Q: What does GGA-PBE give for the orthorhombic NbZr$_{2}$N$_{3}$(010) surface (space group Immm, #71) (9.1 Å film)?
A: The electron work function is 2.48 eV.

Q: What does r²SCAN give for the L12 Rh$_{3}$Hf(111) surface (9.1 Å film)?
A: The electron work function is 4.55 eV.

Task: estimate the DFT-LDA result for a neutral W-site vacancy (V$_{W}$) in a sheet of WSe$_{2}$ (36-atom cell).
Answer: electron work function 5.07 eV

Task: estimate the GGA-PBEsol result for a (010) surface slab of NaO$_{2}$ (about 8 Å thick, with C for the outermost O).
Answer: electron work function 3.17 eV

Q: What does GGA-PBEsol give for the orthorhombic Ti$_{2}$SO(010) surface (space group Imm2, #44) (6.1 Å film)?
A: The electron work function is 3.56 eV.

Task: estimate the BLYP result for Cl substituting for Te (next to 1 Al and 2 In) in a sheet of In2Al2Se3Te3 (1 in 6).
Answer: electron work function 4.46 eV

Task: estimate the PBE+D3(BJ) result for a sheet of AlSb (space group R-3m) (1 layer).
Answer: electron work function 4.08 eV
In the lab, AlSb (zincblende, F-43m) shows a work function of 4.86 eV.

Q: What does GGA-PBE give for a C dopant on a N site (C$_{N}$) (1-fold site) in a sheet of MoBiN$_{3}$ (16.7% C) (remark: doubtful)?
A: The electron work function is 7.64 eV.